Simulation summary

Crystal; Symmetry; Case; Method; E_f [eV per atom]
SrSnO3; No. 194; nonmagnetic calculation; DFT (r2SCAN); -2.30